Computed values

Compound  Space group  Theory  Remark  Highest-frequency Γ mode without LO–TO splitting [cm⁻¹]
LaSrNaBr$_6$  P3, no. 143  r2SCAN  without LO-TO splitting  146
ordered HgS$_{0.2}$Se$_{0.4}$Te$_{0.4}$  R3m, no. 160  Stillinger-Weber (force field)  without LO-TO splitting  325